{"formula": "beta-NiAl", "case": "pressurized to 4 GPa", "xc": "PBE", "DOS within ~0.2 eV of EF [states/eV per atom]": 0.414, "mean magnitude of the group velocity on the Fermi surface [10⁵ m/s]": 7.366}
{"formula": "V₆AsN₂", "sg": "P312, #149", "xc": "LDA", "DOS within ~0.2 eV of EF [states/eV per atom]": 0.756}
{"formula": "Ni4SiHf3", "sg": "Pm", "xc": "r²SCAN", "DOS within ~0.2 eV of EF [states/eV per atom]": 0.522}
{"formula": "Pd₂AgLi", "sg": "Fm3̄m, #225", "case": "lattice parameters set to Pd₂AgCu values", "xc": "r²SCAN", "remark": "doubtful", "DOS within ~0.2 eV of EF [states/eV per atom]": 0.281}
{"formula": "Fe3GaN", "sg": "Pm-3m", "xc": "WC", "remark": "doubtful: a missing or small moment may come from starting with too little spin, or none", "DOS within ~0.2 eV of EF [states/eV per atom]": 1.018}
{"formula": "cuprostibite (Cu₂Sb)", "xc": "PBEsol", "DOS within ~0.2 eV of EF [states/eV per atom]": 0.317}
{"formula": "Ti₃CuAl₂", "sg": "P2/m, #10", "xc": "PBE", "DOS within ~0.2 eV of EF [states/eV per atom]": 1.018, "spin polarization ratio near the Fermi energy [%]": -8.83, "maximum local spin moment [μ_B]": 0.322}
{"formula": "Sr₂HfNbO₆", "sg": "P4/mmm, #123", "xc": "PBE", "DOS within ~0.2 eV of EF [states/eV per atom]": 0.229}